Calculated properties

According to DFT (r2SCAN), a (10-10)-oriented ordered CdTe0.75S0.25 surface [P3m1, trigonal] has a specific surface energy of 0.22 J/m2.
According to TASK, NaCa2Y2AsS4 [C2/m] has a TASK-calculated energy separation between the lowest direct gap and the fundamental gap of 0.47 eV.
According to hybrid DFT (HSE06), Na5Cu7O6 [Immm] has a computed band gap Eg of 2.37 eV.
According to r2SCAN+rVV10, Zn2InPSe2 [Imm2, orthorhombic] (temperature: 300) has a phonon thermal conductivity κph in the direction where it is highest, from the Boltzmann equation with r2SCAN at 300 K of 14.55 W/m-K, a mean κ_lat at 300 K with no phonon–isotope scattering (r2SCAN phonon BTE) of 12.49 W/m-K, a τ_4ph⁻¹/τ_tot⁻¹ for heat-carrying modes (r2SCAN-BTE, T = 300 K) of 15.0 %, a Λ50 at 300 K (phonon BTE, r2SCAN) of 132.5 nm, a κph,a (300 K, r2SCAN BTE) of 14.55 W/m-K and a r2SCAN lattice thermal conductivity κL in the b direction at 300 K from the phonon Boltzmann equation of 13.20 W/m-K.
According to HSE06, with r2SCAN's spin-orbit correction, CsZnInAs2 [P21/c, monoclinic] has a computed photodiode Eg of 0.63 eV.
At the DFT (r2SCAN) level, Ba5Ca2Rh3 [Cmc21, orthorhombic] shows a ΔEf of -0.21 eV/atom.
According to hybrid DFT (HSE06), BaS2O6 [Pa-3, cubic] has a ΔEf of -1.82 eV/atom.
At the Boltzmann equation in the hybrid HSE06 level, CsTlCu2O2 [Imm2, orthorhombic] (temperature: 300) shows a HSE06 lattice thermal conductivity κ_lat at 300 K, averaged over x, y and z of 0.49 W/m-K, a lattice thermal conductivity along the least conductive direction at 300 K (BTE, HSE06) of 0.44 W/m-K, a κL anisotropy (max/min) at 300 K from the HSE06 phonon BTE of 1.25, an average phonon linewidth as a percentage of frequency at 300 K from a BTE calculation at the HSE06 level of 7.22 % and a κC/(κP + κC) at 300 K (phonon BTE, HSE06) of 35.89 %.
At the rev-vdW-DF2 level, SnTe4 [R-3m, rhombohedral] shows a crystal density of 6.52 g/cm³, an energy relative to the most stable decomposition products of 43 meV atom⁻¹ and a Fermi-level density of states of 0.23 per eV per atom.
According to DFT (r2SCAN), V2W2FeB4 [C2/m, monoclinic] has a volume of 9.8 Å³ per atom.
According to DFT (r2SCAN), TiCoNi2H [P4/mmm] has a crystal density of 7.94 g/cm³, a cohesive energy per atom of 4.47 eV/atom and a Fermi-level density of states of 0.094 per eV per atom.
At the DFT (r2SCAN) level, the (10-14) surface of Ca2Cu3Zn14 [R-3m] shows a specific surface energy of 1.23 J/m2.